Simulation summary

1. TlSn2Cl6 (C2/m): r²SCAN+rVV10 absorptive part of the interband relative permittivity at 3 eV 0.44, absorptive part of the interband relative permittivity at 5 eV 2.1